First-principles data

strontium gallium tantalate (space group I4/m) by r2SCAN meta-GGA => energy of the self-trapped hole level above the valence band maximum 1.48 eV, self-trapping energy for holes 0.38 eV, energy level above the VBM of a hole self-trapped on O 1.48 eV
Ti2WPd (space group P4/mmm), interstitial Zn by r2SCAN meta-GGA => binding energy (BE) of one additional Zn atom -3.46 eV, insertion voltage for a single Zn atom -1.73 V, volume occupied by a single inserted Zn atom 22.0 Å3, change in the cell's net magnetic moment due to a single zinc interstitial 0.00 μB
PtSr3 (space group P6322) by r2SCAN meta-GGA => volume per atom 42 Å³ per atom
Ag2HgGeSeS3 (space group Cm), neutral S vacancy by r²SCAN+rVV10 => change in net magnetic moment per vacancy 0.00 μB